The Sn–vacancy complex (Sn_In–V_O) in InGaZnO4 (IGZO) in P2/m (cation-ordered cell, In site with 6 O neighbours (mean In–O 2.19 Å), O site with 1 Ga + 3 In neighbours (mean 2.15 Å), total moment 0 μB at q = +3 and 1 μB at q = +2, metastable configuration at q = +2) was studied in DD-r2SCAN + one-dimensional multiphonon theory with HSE06 coupling (remark: one charge is never the lowest (negative U); the pair isn't bound at some charges; one vibration describes it poorly; from an extrapolated curve; near or past the s-wave limit, so it only shows fast capture; such values missed their lab check badly, and real capture can be far faster), where its σn (direct multiphonon, 300 K, q = +3) equals 2.8e-11 cm². Within HISS + one-dimensional multiphonon theory with HSE06 coupling, the Ti interstitial in 4H-silicon carbide (net magnetization 2 μB (q = +2), 3 μB (q = +1)) (remark: other routes probably dominate; depends on where the coupling is taken; such values missed their lab check badly, and real capture can be far faster) is found to have a σn (direct multiphonon, 300 K, q = +2) of 1.4e-20 cm². A Tc dopant on a Hf site in m-hafnium oxide (net magnetization 3 μB (q = 0), 2 μB (q = -1)) was studied in DD-r2SCAN + one-dimensional multiphonon theory with HSE06 coupling (remark: from an extrapolated curve; depends on where the coupling is taken; such values missed their lab check badly, and real capture can be far faster), where its σn (direct multiphonon, 300 K, q = 0) equals 3.9e-18 cm². Within DD-r2SCAN + one-dimensional multiphonon theory with HSE06 coupling, the C interstitial in β-silicon nitride in P63/m (total spin moment of 1 μB in the -1 charge state and 0 μB in the -2 charge state, with a metastable structure in the -1 charge state) (remark: from an extrapolated curve; other routes probably dominate; near or past the s-wave limit, so it only shows fast capture; depends on where the coupling is taken; such values missed their lab check badly, and real capture can be far faster) is found to have a hole capture cross-section σp at 300 K via direct multiphonon emission, defect charge q = -2 before capture of 1.6e-19 cm².